When O-adsorbed Ta(110) (θ = 4.3 O/nm², initially adsorbate-free surface) (surface unit cell of 0.92 nm²) is calculated with r2SCAN+rVV10 (remark: from a provisional projection), the baseline mean ICOHP per surviving Ta–Ta back bond, prior to modification, surface Ta that goes on to bond 1 added O is -2.38 eV and the final-state average ICOHP of the unbroken back bonds to Ta of surface Ta atoms having 1 added O neighbours is -2.23 eV.